DFT results

PBEsol+DMFT run on CoPtNi2 (P4mm), (110) surface, 5.5 Å film finished: largest lasting moment of a d shell in the paramagnet = 1.777 μB, largest instantaneous moment of a d shell = 1.946 μB
PBEsol run on orthorhombic Cd2Zn2RhY (Imm2) (remark: doubtful: the cell is unstable against strain in DFT) finished: shear modulus (Hill average) = 41.87 GPa, Young's modulus (Hill average) = 111.2 GPa, Poisson's ratio (Hill average) = 0.328, longitudinal speed of sound in a polycrystal = 4.329 km/s, transverse speed of sound in a polycrystal = 2.192 km/s, elastic Debye temperature = 282.4 K
r²SCAN+rVV10 run on monoclinic CdPb4SeS2Te2 (C2/m) finished: calculated band gap = 0.91 eV
LDA run on triclinic Ga2In4N5As (P1), Pb(Ga) (4-fold site), 1 out of 4 finished: density of states within about 0.4 eV of the Fermi level = 0.077 states/eV per atom
optPBE-vdW run on B1 PuSb, (001)-oriented surface, 12.3 Å thick film finished: net moment = 2.51 μB/atom
MS1 run on orthorhombic SnCa2O4 (Pbam), Sc(Ca), 1 out of 8 (remark: doubtful: it includes the strain energy of another functional's geometry) finished: substitution energy = 0.36 eV
LDA run on hexagonal Ga4Sc3Ge2 (P-62m), (10-10)-oriented surface, 5.9 Å thick film (remark: doubtful: it includes the strain energy of another functional's geometry) finished: surface energy = 1.19 J/m2
TASK run on monoclinic ordered MgS0.2Te0.4Se0.4 (Cm) finished: mean electron mass = 0.43 m_e
vdW-DF2 run on Mo3Zn (Pm-3n), neutral Mo vacancy, 32-atom cell finished: density of states within about 0.4 eV of the Fermi level = 0.767 states/eV per atom
HSEsol run on tetragonal PuOBr (P4/nmm), (100)-oriented surface, 8.1 Å thick film finished: largest spin moment on one atom = 4.325 μB
r2SCAN run on TiAl3-type InPd3, Cu(In), 1 out of 8 finished: lattice constant a = 4.075 Å, lattice constant c = 7.594 Å, mean distance from the doped site to its 12 nearest neighbours = 2.771 Å, change in volume per atom = -1.350 %
DD-RSH-CAM run on chalcopyrite GaCuSe2, Hf(Cu), 1 out of 8 (remark: doubtful: the moment doesn't fit the electron count, so bands are partly filled on this k-mesh) finished: calculated widest gap near the Fermi level = 1.307 eV, calculated gap between filled and empty levels = 0.000 eV, net spin moment of the cell = 0.750 μB, largest spin moment on one atom = 0.361 μB; vs experiment: undoped GaCuSe2 (chalcopyrite, I-42d): band gap = 1.68 eV (300 K)
HSE06 run on hexagonal PdSrP (P63/mmc), As(P), 1 out of 8 finished: substitution energy = 0.05 eV
HISS run on tetragonal Ni3Ir (P4/mmm), (110)-oriented surface, 9.2 Å thick film (remark: doubtful: the cells may be in different spin or electronic states, so their differences needn't come from the stated change) finished: work function = 4.61 eV
LDA run on Li2PtBr6 (P-31m) (remark: doubtful: it includes the strain energy of another functional's geometry) finished: energy of formation = -1.17 eV/atom
HSE03 run on Ti5Se4 (I4/m) finished: density of states within about 0.2 eV of the Fermi level = 0.593 states/eV per atom
HSE06 run on trigonal ZnS (P3m1), As(S) (site 7 of 8), 1 out of 24 finished: calculated widest gap near the Fermi level = 2.636 eV, calculated gap between filled and empty levels = 0.000 eV; vs experiment: undoped ZnS (β (cubic)): band gap = 3.6 eV (direct)
PBEsol run on rhombohedral CuRh3 (R-3m), (11-20)-oriented surface, 4.0 Å thick film finished: surface energy = 2.63 J/m2
HSE06 run on trigonal PtBaAs2O8 (P-3), Mo(As), 1 out of 6 finished: calculated widest gap near the Fermi level = 2.974 eV, calculated gap between filled and empty levels = 0.522 eV, net spin moment of the cell = 1 μB, largest spin moment on one atom = 0.400 μB
r²SCAN+SOC run on hexagonal Bi2PtSr6 (P-62m) (remark: doubtful: it includes the strain energy of another functional's geometry) finished: energy of formation = -0.79 eV/atom
HSE06 run on trigonal ordered BeZn2S0.5Se2.5 (P3m1), neutral V(S), calculated in a cell of 48 atoms finished: calculated widest gap near the Fermi level = 2.540 eV, calculated gap between filled and empty levels = 2.540 eV
TM run on monoclinic BiSc3S6 (P21/m), (010)-oriented surface, 3.8 Å thick film finished: calculated smallest direct gap = 2.331 eV
HSE06 run on monoclinic Ga2Au8Mg (C2/m), (100)-oriented surface, 14.2 Å thick film finished: calculated band gap = 0.00 eV
r2SCAN run on ScNi2P2 (I4/mmm), neutral Ni vacancy, 25-atom cell finished: density of states within about 0.4 eV of the Fermi level = 0.332 states/eV per atom